DFT results

(010)-oriented BSZr surface [Cmcm] by r²SCAN+rVV10 → WF 3.9 eV
WSiO5 [C2/c] by DFT-HSE06 → theoretical minimum vertical gap between the valence and conduction bands 3.86 eV
(01-13)-oriented RbS<sub>3</sub>Zr<sub>2</sub> surface [P-3m1] by DFT-r2SCAN → WF 2.6 eV
(210)-oriented HfNiP surface [Pnma], nonmagnetic calculation by DFT-r2SCAN → WF 3.9 eV
NbPtSn [F-43m] by DFT-r2SCAN → net magnetization 0.3 μ_B/atom
Cu<sub>2</sub>In<sub>2</sub>SSe<sub>3</sub> [C2] by HSE06 with spin-orbit coupling → theoretical band gap 0.8 eV [experimental value: CuInS0.5Se1.5 (alloy, I-42d): band gap = 1.0 eV (film, spray pyrolysis)]
Cd<sub>2</sub>HfO<sub>4</sub> [Pbam] by DFT-HSE06 → formation energy -2.1 eV per atom
Cu<sub>13</sub>Nb<sub>6</sub>O<sub>36</sub>Ta<sub>6</sub> [C2/m] by DFT-r2SCAN → bulk modulus B<sub>0</sub> 76 GPa